DFT results

We ran BEEF-vdW on ordered Sn0.5Si0.125Ge0.375 (Cm, No. 8) (remark: doubtful: it includes the strain energy of another functional's geometry) and found that its ΔE_mix vs. P-6m2 SnGe and P-6m2 SnSi is 5.202 meV atom⁻¹.
We ran BEEF-vdW on Sn2SiGe (Imm2) (remark: doubtful: it includes the strain energy of another functional's geometry) and found that its ΔE_mix vs. P-6m2 SnGe and P-6m2 SnSi is 6.902 meV atom⁻¹.